the reaction RuF5(g) + 5/2 H2O(g) → Ru(s) + 5/4 O2(g) + 5 HF(g) by ωB97M(2) with measured sublimation enthalpies (remark: the same calculation in ωB97M-V missed its lab check) => reaction enthalpy at 298 K 0.60 eV
the reaction MoO2Cl2(g) + 3 CH3CH2OH(g) → Mo(s) + 3 CH3CHO(g) + 2 HCl(g) + 2 H2O(g) by ωB97M-V with measured sublimation enthalpies (remark: this method missed its lab check) => reaction enthalpy at 298 K 1.05 eV
reaction Rh(cod)Cp(g) + 26 H2O(g) → Rh(s) + 13 CO2(g) + 69/2 H2(g), cod: 1,5-cyclooctadiene by ωB97M(2) with measured sublimation enthalpies (remark: the same calculation in ωB97M-V missed its lab check) => reaction enthalpy at 298 K 10.09 eV
reaction Co(CO)3(NO)(g) → Co(s) + 3 CO(g) + NO(g) by ωB97M-V with measured sublimation enthalpies (remark: this method missed its lab check) => reaction enthalpy at 298 K 0.49 eV
reaction IrCl(CO)3(g) + 1/6 B2H6(g) → Ir(s) + 1/3 BCl3(g) + 3 CO(g) + 1/2 H2(g) by CCSD(T) with measured sublimation enthalpies => reaction enthalpy at 298 K 0.81 eV
reaction MoOCl4(g) + 11/4 SiH3CH3(g) → MoSi2(s) + 3/4 SiCl4(g) + CO(g) + 17/4 H2(g) + 7/4 CH4(g) + HCl(g) by ωB97M-V with measured sublimation enthalpies and rev-vdW-DF2's formation energy of the solid (remark: this method missed its lab check) => reaction enthalpy at 298 K -3.66 eV
reaction of gaseous Ni(PF3)4 with 6 SiH2Cl2(g) to give solid NiSi2, 4 SiHCl3(g), 4 PF3(g) and 4 H2(g) by CCSD(T) with measured sublimation enthalpies and rev-vdW-DF2's formation energy of the solid => reaction enthalpy at 298 K 0.10 eV
reaction Ti(CH3)Cl3(g) + 3 Al(CH3)3(g) → Al3Ti(s) + 7/2 C2H6(g) + 3 CH3Cl(g) by ωB97M(2) with measured sublimation enthalpies and rev-vdW-DF2's formation energy of the solid (remark: the same calculation in ωB97M-V missed its lab check) => reaction enthalpy at 298 K 0.72 eV
reaction Ir(acac)(CO)2(g) + 2 AlI3(g) → IrAl(s) + Al(acac)I2(g) + 2 CO(g) + 2 I2(g), acac: acetylacetonate by ωB97M(2) with measured sublimation enthalpies and rev-vdW-DF2's formation energy of the solid (remark: the same calculation in ωB97M-V missed its lab check) => reaction enthalpy at 298 K 1.29 eV
reaction 2 Co(acac)2(g) + 9 AlH3(N(CH3)3)(g) → Co2Al9(s) + 5 N(CH3)3(g) + 4 CH3CHCH2(g) + 4 C2H4(g) + 4 HCN(g) + 8 CO(g) + 47/2 H2(g), acac: acetylacetonate by ωB97M(2) with measured sublimation enthalpies and rev-vdW-DF2's formation energy of the solid (remark: the same calculation in ωB97M-V missed its lab check) => reaction enthalpy at 298 K 14.80 eV
reaction 7/4 TiI4(g) + 1/2 Si2Cl6(g) + 7/2 H2(g) → TiSi(s) + 3/4 TiCl4(g) + 7 HI(g) by CCSD(T) with measured sublimation enthalpies and rev-vdW-DF2's formation energy of the solid => reaction enthalpy at 298 K 4.34 eV
the reaction 2 RuCl4(g) + 14 SiH3Cl(g) → Ru2Si3(s) + 11 SiCl2(g) + 21 H2(g) by ωB97M(2) with measured sublimation enthalpies and rev-vdW-DF2's formation energy of the solid (remark: the same calculation in ωB97M-V missed its lab check) => reaction enthalpy at 298 K 1.24 eV
reaction Nb(N(CH3)2)5(g) + Si2Cl6(g) + 1/2 H2(g) → NbSi2(s) + 5 HCN(g) + 5 CH4(g) + 6 HCl(g) by ωB97M(2) with measured sublimation enthalpies and rev-vdW-DF2's formation energy of the solid (remark: the same calculation in ωB97M-V missed its lab check) => reaction enthalpy at 298 K 6.88 eV
reaction Pt(acac)2(g) + SiH3N(CH3)2(g) → PtSi(s) + 2 CH3C(O)CHCCH2(g) + CH3NCH2(g) + H2(g) + 2 H2O(g), acac: acetylacetonate by ωB97M(2) with measured sublimation enthalpies and rev-vdW-DF2's formation energy of the solid (remark: the same calculation in ωB97M-V missed its lab check) => reaction enthalpy at 298 K 1.94 eV
reaction RhH(PF3)4(g) + AlI3(g) + H2(g) → RhAl(s) + 4 PF3(g) + 3 HI(g) by CCSD(T) with measured sublimation enthalpies and rev-vdW-DF2's formation energy of the solid => reaction enthalpy at 298 K 2.59 eV
reaction Sc(N(CH3)2)3(g) + 3/2 [AlI3]2(g) + 3 H2(g) → Al3Sc(s) + 3 HCN(g) + 3 CH4(g) + 9 HI(g) by ωB97M(2) with measured sublimation enthalpies and rev-vdW-DF2's formation energy of the solid (remark: the same calculation in ωB97M-V missed its lab check) => reaction enthalpy at 298 K 11.62 eV